DFT results

Compound & Space group & Theory & Remark & Formation enthalpy [eV per atom] & measured \\
\hline
rhombohedral AgAsSe$_2$ & R$\bar{3}$m & r²SCAN & doubtful: it includes the strain energy of another functional's geometry & -0.08 & AgAsSe2 (phase not stated): formation enthalpy = -54.4 kJ/mol, or -0.141 eV/atom (298 K, EMF) \\
tetragonal ordered Ta$_{0.5}$Nb$_{0.5}$Se$_4$ & P422 & PET-OMat-S (machine-learned potential) & - & -0.53 & - \\
L12 Mg$_3$Sn & - & rSCAN & - & -0.13 & - \\
trigonal ordered Sc$_{0.5}$Ga$_{0.5}$N & P3m1 & PET-MAD-S 1.6 (machine-learned potential) & - & -1.24 & - \\
rhombohedral Mo$_4$W$_3$ & R$\bar{3}$m & optB88-vdW & - & 0.38 & - \\
CaZn2As2 & P-3m1 & PBEsol & - & -0.65 & - \\
KLaTi2O6 & Amm2 & LDA & doubtful: it includes the strain energy of another functional's geometry & -3.40 & - \\
monoclinic BiN$_2$Sc & C2/m & PBE & - & -0.63 & - \\
orthorhombic Ge$_5$PbSi$_4$ & Imm2 & PBEsol & - & 0.12 & - \\
RuCo & Cmmm & LDA & - & 0.44 & - \\
rhombohedral ordered In$_{1.5}$Al$_{0.5}$O$_3$ & R3 & revTPSS & doubtful: it includes the strain energy of another functional's geometry & -1.92 & - \\
tetragonal LaPb$_2$Sn & P4/mmm & PET-MAD-S 1.6 (machine-learned potential) & - & -0.58 & - \\